Computed values

Q: What does r²SCAN+U give for MoRbO2 (space group R-3m, rhombohedral)?
A: The theoretical band gap is 3.2 eV.

Q: What does r²SCAN give for AgNaPO4 (space group Pccm, orthorhombic)?
A: The maximum local moment m_max is 0.37 Bohr magnetons, the saturation magnetic polarisation J_s is 0.00 T and the FM stabilisation energy against the most favourable competing order is -58 meV per magnetic atom.